Compound  Symmetry  System  Theory  Remark  Result
Cs$_{2}$TeCl$_{4}$Br$_{2}$  No. 139  -  DFT (r2SCAN)  -  mean electronic relative permittivity 3.318; long-wavelength refractive index (mean over directions) 1.822; birefringence (extraordinary less ordinary index) 0.091
LiNaNb2O6  Pmm2  -  SG4  -  mean electronic relative permittivity 4.891; long-wavelength refractive index (mean over directions) 2.212
ordered Cd$_{0.75}$Zn$_{0.25}$Te  No. 160  -  DFT-PBEsol  doubtful  mean electronic relative permittivity 9.155; mean lattice thermal conductivity at 300 K 3.994 W/(m K); lattice thermal conductivity across the c axis at 300 K 4.184 W/(m K); lattice thermal conductivity along the c axis at 300 K 3.615 W/(m K); mean lattice thermal conductivity at 300 K with a single isotope of each element 4.056 W/(m K); long-wavelength refractive index (mean over directions) 3.026
Be$_{3}$Zn$_{3}$Se$_{5}$Te  No. 156  -  DFT-PBEsol  doubtful  mean electronic relative permittivity 6.988; long-wavelength refractive index (mean over directions) 2.643
Cd$_{2}$SbAsS$_{4}$Br$_{2}$  No. 8  -  DFT-PBEsol  -  mean electronic relative permittivity 9.250; long-wavelength refractive index (mean over directions) 3.041
MgCd$_{2}$ZnTe$_{4}$  No. 25  -  DFT-PBEsol  doubtful  mean electronic relative permittivity 7.936; long-wavelength refractive index (mean over directions) 2.817
Ca2Zr2PbGeO10  P1  -  DFT-PBEsol  -  mean electronic relative permittivity 4.659; long-wavelength refractive index (mean over directions) 2.158
ordered ZnSe$_{0.25}$Te$_{0.75}$  No. 156  -  DFT-PBEsol  doubtful  mean electronic relative permittivity 8.601; mean lattice thermal conductivity at 300 K 9.602 W/(m K); lattice thermal conductivity across the c axis at 300 K 10.05 W/(m K); lattice thermal conductivity along the c axis at 300 K 8.696 W/(m K); mean lattice thermal conductivity at 300 K with a single isotope of each element 9.923 W/(m K); long-wavelength refractive index (mean over directions) 2.933
CaHgCl$_{2}$  No. 166  +1.12% shear strain between [0001] and [11-20]  HLE16  -  mean electronic relative permittivity 2.589; long-wavelength refractive index (mean over directions) 1.609
Sr$_{2}$ScNbO$_{6}$  No. 148  on the lattice of Sr2ScBiO6  DFT-PBEsol  -  mean electronic relative permittivity 4.988; long-wavelength refractive index (mean over directions) 2.233; birefringence (extraordinary less ordinary index) -0.020
tetragonal scheelite lutetium niobate  -  -  r²SCAN+D3(BJ)-ATM  -  mean electronic relative permittivity 4.590; long-wavelength refractive index (mean over directions) 2.142; birefringence (extraordinary less ordinary index) -0.078
CaMgSeS  Amm2  -  DFT-PBEsol  -  mean electronic relative permittivity 5.351; long-wavelength refractive index (mean over directions) 2.313